## α-quartz SiO2 [P3221], Zr on Si's site next to interstitial F
HSE results
remark: Zr_Si–F_i can rearrange into a lower defect
net spin moment (charge 0): 1 μB
net spin moment (charge -1): 0 μB

## Ca3MgTe4(111) surface [No. 123], outermost layer a half layer of MgTe, subsurface CaTe, from the bulk band edges
HSE results
ionization potential: 5.0 eV

## Ag2HgSe2SiTe2(100) surface [No. 5], outermost layer Ag, subsurface Te
r2SCAN+rVV10 results
outer atoms move out from slab middle (Ag): -1.18 Å

## AgCdCuSiTe4 [No. 82], copper-site magnesium (Mg_Cu)
r2SCAN+rVV10 with HSE06 band edges results
transition level above valence band (+1/0): 1.15 eV
transition level below conduction band (+1/0): 0.01 eV

## PbUO4 (lead uranate) [No. 57], interstitial lead (Pb_i)
r2SCAN with HSE06 band edges results
remark: further charges may be stable
zero phonon line (electron capture at charge +4): 2.23 eV
relaxation energy (electron capture at charge +4): 0.58 eV
mean phonon energy (electron capture at charge +4): 59 meV
lower bound on the Huang Rhys factor (electron capture at charge +4): 9.9
classical barrier to nonradiative capture (electron capture at charge +4): 1.16 eV
emission peak if radiative (electron capture at charge +4): 1.65 eV

## Bi2TiZr6(11-20) surface [No. 189], outermost layer 2 Zr, subsurface TiBi2 and, on the other side, outermost layer Zr, subsurface 2 Zr
r²SCAN results
mean surface energy: 1.35 J/m²
mean tensile surface stress averaged over directions: 0.4 N/m

## CrF6Ta(112) surface [No. 139], outermost layer a half layer of F, subsurface F
r²SCAN results
outer atoms move out from slab middle (F): -0.07 Å

## Ge3O8Sr2 [No. 12], germanium-site vanadium, Wyckoff position 4h (0, 0.26, 0.5)
r2SCAN with HSE06 band edges results
transition level above valence band (+1/0): 2.15 eV
transition level below conduction band (+1/0): 2.51 eV
transition level above valence band (0/-1): 3.71 eV
transition level below conduction band (0/-1): 0.96 eV